Simulation summary

Calculations on orthorhombic WRuCoCu [Pmmm, No. 47] with r2SCAN+rVV10 (remark: doubtful: it includes the strain energy of another functional's geometry) yield a formation enthalpy of 0.20 eV per atom. Calculations on TiTaWAl [Pmmm] with rMS-RPBEl yield a mean atomic volume of 16.3 Å³/atom. With HSE, we obtain for ScAlIn [F-43m] an elastic stiffness c44 of 39.81 GPa, a polycrystalline Poisson's ratio ν (Hill average) of 0.256, a polycrystalline longitudinal sound velocity of 5.047 km s⁻¹, a transverse sound velocity v$_{t}$ of the polycrystalline aggregate of 2.892 km s⁻¹ and a Debye characteristic temperature from elastic data of 337.0 K. Calculations on orthorhombic SrCaPt$_{2}$Ga [Imm2, No. 44] (-1% isotropic strain within the (010) plane) with SevenNet-0 (machine-learned potential) yield a mean atomic volume of 22.7 Å³/atom. Calculations on rhombohedral Br6Li2NaSb [R-3, No. 148] (same cell size and shape as NaLi2AsBr6) with r²SCAN (remark: without LO-TO splitting) yield a top zone-centre optical mode of 283 cm-1. With HSE12s, we obtain for rhombohedral Ge$_{2}$MnSe$_{4}$ [R-3m, No. 166] (P = 2 GPa) a calculated bandgap energy of 0.00 eV. With r²SCAN, we obtain for monoclinic AlIn$_{2}$B$_{2}$As$_{5}$ [Cm, No. 8] an average nearest-neighbor distance around Al (CN = 4) of 2.446 Å and an average nearest-neighbor distance around In (CN = 4) of 2.603 Å. Calculations on tetragonal Al$_{6}$P$_{5}$As [P-4m2, No. 115] (+1.6% uniaxial strain parallel to [001]) with GGA-PBEsol yield a mean atomic volume of 21.0 Å³/atom. With r2SCAN+D3(BJ)-ATM, we obtain for fluorite-type LuH$_{2}$ a formation enthalpy of -0.80 eV per atom. Measurements on it find a formation enthalpy of -0.719 eV/atom. Calculations on trigonal HfSnO [P3m1, No. 156] with r2SCAN+rVV10 yield a density of states within about 0.2 eV of the Fermi energy of 0.260 states/eV per atom and an average v$_{F}$ of 7.968 10⁵ m/s. With DFT-LDA, we obtain for tetragonal WCo$_{3}$ [I4/mmm, No. 139] a magnetic moment per atom of 0.26 μB/atom. With HSE, we obtain for AlB2-type CrB$_{2}$ (+2.25% biaxial (11-20) strain at constant perpendicular cell length) a calculated bandgap energy of 0.00 eV. When unstrained CrB2 (P6/mmm) is measured, the band gap is 0 eV (a metal, no gap). Calculations on wurtzite GaAs [P63mc] (+6.75% shear strain between [0001] and [11-20]) with PET-MAD-S 1.6 (machine-learned potential) yield a strain energy of 10.88 meV atom⁻¹ and a shear stress of 2.291 GPa. Calculations on cubic Cs$_{2}$NaAlBr$_{6}$ [Fm-3m, No. 225] with GGA-PBEsol yield a polycrystalline Poisson's ratio ν (Hill average) of 0.263, a polycrystalline longitudinal sound velocity of 2.836 km s⁻¹, a transverse sound velocity v$_{t}$ of the polycrystalline aggregate of 1.609 km s⁻¹ and a Debye characteristic temperature from elastic data of 168.7 K. With N12, we obtain for tetragonal K$_{2}$O [P4$_{2}$/mnm, No. 136] (remark: doubtful) a hole effective mass (harmonic mean over directions) of 4.152 m₀. With OFR2, we obtain for tetragonal WSb$_{2}$ [I4/mcm, No. 140] a density of states within about 0.4 eV of the Fermi energy of 0.633 states/eV per atom. Calculations on Hf4Si2AsPTe4 [I-42m] with r²SCAN (remark: doubtful: it includes the strain energy of another functional's geometry) yield a formation enthalpy of -0.86 eV per atom. Calculations on rhombohedral ordered AlP$_{0.25}$As$_{0.75}$ [R3m, No. 160] (+2% isotropic strain within the (0001) plane) with DD-r2SCANH yield a calculated smallest direct gap of 2.704 eV. Calculations on monoclinic ordered Mg$_{0.25}$Cd$_{0.5}$Zn$_{0.25}$O [Pm, No. 6] with GGA-PBEsol yield a bulk modulus B$_{0}$ of 117 GPa. With PET-MAD-S 1.6 (machine-learned potential), we obtain for trigonal MoTa$_{4}$NbC$_{6}$ [P3m1, No. 156] a formation enthalpy of -0.59 eV per atom. With HSE, we obtain for monoclinic Cs$_{2}$CaZn$_{2}$Se$_{3}$S [Cm, No. 8] an average Ca-site bond length (10 nearest neighbors) of 3.196 Å. With GGA-PBEsol, we obtain for tetragonal Cu$_{2}$CaSiSe$_{4}$ [I-42m, No. 121] an elastic stiffness c13 of 53.21 GPa, an elastic stiffness c33 of 49.18 GPa, an elastic stiffness c44 of 10.08 GPa, a polycrystalline Poisson's ratio ν (Hill average) of 0.420, a polycrystalline longitudinal sound velocity of 3.828 km s⁻¹ and a transverse sound velocity v$_{t}$ of the polycrystalline aggregate of 1.422 km s⁻¹. Calculations on tetragonal V$_{2}$MoSi$_{2}$ [P4/mbm, No. 127] with MACE-MPA-0 (machine-learned potential) yield an elastic stiffness c44 of 139.4 GPa, a polycrystalline Poisson's ratio ν (Hill average) of 0.272, a polycrystalline longitudinal sound velocity of 7.685 km s⁻¹, a transverse sound velocity v$_{t}$ of the polycrystalline aggregate of 4.303 km s⁻¹ and a Debye characteristic temperature from elastic data of 601.2 K. Calculations on orthorhombic Fe$_{6}$Ni$_{3}$SiGe$_{2}$ [Imm2, No. 44] with HSE yield a formation enthalpy of -0.24 eV per atom.